DFT results

formula, symmetry, system, theory, remark, E_surf [J m⁻²]
VGa2Al8, #2, "(001) surface, 20.8 Å film", HSE06, doubtful: it includes the strain energy of another functional's geometry, 1.01
Pt2GeSn, #59, "(100) surface, 6.0 Å film", PBEsol, -, 1.18
Sn2Ge3C, #44, "(100) surface, 7.8 Å film", r²SCAN, -, 0.65
MgFe2, #194, "(10-10) surface, 12.4 Å film", EAM (force field), -, 0.91
Ti3PdNi2, #123, "(110) surface, 7.9 Å film", HSE06, doubtful: it includes the strain energy of another functional's geometry, 1.62
Cu2SiS3, #36, "(110) surface, 10.9 Å film", r²SCAN, -, 0.45
HfPdSi, #62, "(001) surface, 15.1 Å film", PET-OMAD-S (machine-learned potential), -, 2.36
Pd4Si, P4/nbm, "(100) surface, 11.0 Å film", PBEsol, -, 2.01
Pb3SnSe4, #123, "(110) surface, 12.1 Å film", r²SCAN, -, 0.12
Ta2WMo3N4, P4mm, "(110) surface, 6.4 Å film", r2SCAN+SOC, doubtful: it includes the strain energy of another functional's geometry, 2.34
SnGe4S4Te, #160, "(11-20) surface, 3.9 Å film", HSE06, doubtful: it includes the strain energy of another functional's geometry, 0.02
MgSc2Ge2, #127, "(101) surface, 12.0 Å film", PET-OMat-S (machine-learned potential), -, 1.40
NbCu2, #139, "(110) surface, 9.6 Å film", r²SCAN, -, 2.04
CuVO3, #8, "(010) surface, 7.8 Å film", vdW-DF2, doubtful: it includes the strain energy of another functional's geometry, 0.83
ScSbO4, #14, "(001) surface, 5.3 Å film", LDA, doubtful: it includes the strain energy of another functional's geometry, 1.56
Ir8Pt, I4/mmm, "(100) surface, 8.1 Å film", r²SCAN, -, 3.12